DFT results

Compound	Space group	System	Method	Remark	Result
alpha-aluminium oxide	-	point defect P_i, defect charge of +3	PBEsol	-	on-site force constant of P (softest direction) 43.0 eV/Å²; on-site force constant of P (intermediate direction) 43.6 eV/Å²; on-site force constant of P (stiffest direction) 43.6 eV/Å²
cubic boron nitride	F-43m	point defect P_B, uncharged	r²SCAN	-	on-site force constant of P (softest direction) 35.7 eV/Å²; on-site force constant of P (intermediate direction) 53.7 eV/Å²; on-site force constant of P (stiffest direction) 57.3 eV/Å²
AlSb	F-43m	P on Al's site, neutral	HSE06	its small supercell probably lowers the symmetry; from a small supercell, whose images affect the defect strongly	on-site force constant of P (softest direction) 6.5 eV/Å²; on-site force constant of P (intermediate direction) 6.9 eV/Å²; on-site force constant of P (stiffest direction) 6.9 eV/Å²
3C-carborundum	F-43m	point defect P_C, defect charge of +1	HSE06	-	on-site force constant of P (in any direction) 26.8 eV/Å²